DFT results

Crystal; Symmetry; Case; Functional; Result
HfS2; P63/mmc; (0001) surface, ending in S over Hf, from the bulk band edges; r2SCAN+rVV10; electron affinity 5.30 eV
La2Ir2O7; Fd-3m; -; DFT (r2SCAN); theoretical band gap 0.00 eV